DFT results

At the r2SCAN+rVV10 level, the band of the Si-O stretch of OH bonded to Si (2 modes per cell) at the reacting site before the step O-Ru(C5H5)* + H2O + H2O → O-Ru(OH)* + CpH + H2O (earlier: RuCp2 binds at O-H and loses Cp as CpH) on low-cristobalite SiO2(101) (single-silanol coverage: 4.9 nm⁻²) (supercell cross-section 1.6 nm²) (remark: not checked against measurements) shows an infrared intensity per cell for polarization perpendicular to the surface of 130 km/mol.